Simulation summary

crystal & space group & theory & bulk modulus B$_{0}$ [GPa] \\
\hline
BeMg$_{2}$Se$_{2}$Te & P3m1, no. 156 & r²SCAN & 53 \\
AgF$_{2}$H & R-3m, no. 166 & SevenNet-0 (machine-learned potential) & 36 \\